DFT results

According to r²SCAN, Bi substituting for Se in a sheet of TaSe2 (1 in 24) (remark: doubtful) has a vacuum work function of 5.45 eV.

In the lab, NiSi (Pnma) shows a work function of 4.82 eV. At the LDA level, a NiSi(010) slab (Pmmn) (13.1 Å thick film) shows a vacuum work function of 4.86 eV.

According to PBE+D3(BJ), the (001) surface of BaSi (Cmcm) (10.2 Å film) has a vacuum work function of 2.53 eV.

At the PBE level, the (100) surface of Si5CGe4 (Imm2) (5.6 Å film) shows a vacuum work function of 4.53 eV.

At the PBEsol level, a (10-10) thin film of ZrN (thickness t ≈ 8 Å) shows a vacuum work function of 3.44 eV.

At the r²SCAN level, a VLaLiO4(100) slab (P4/nmm) (7.6 Å thick film) shows a vacuum work function of 3.25 eV.

According to PBE, an α-PdBi2(001) slab (16.8 Å thick film) has a vacuum work function of 4.10 eV.

At the PBE level, a CrCuF4(100) slab (Cmmm) (10.1 Å thick film) shows a vacuum work function of 5.50 eV.

According to LDA, an Al12Mo(001) slab (Im-3) (7.5 Å thick film) has a vacuum work function of 4.02 eV.

According to PBEsol, the (010) surface of WMo2 (Fmmm) (11.1 Å film) has a vacuum work function of 4.68 eV.

According to optB88-vdW, a sheet of TiZrPTe2 (C2/m) (1 layer) has a vacuum work function of 5.09 eV.

According to PBE+D3(BJ), a (001) thin film of CuAl (around 13 Å in thickness, indices relative to the ordered structure's axes, outermost Cu exchanged for Au) has a vacuum work function of 4.44 eV.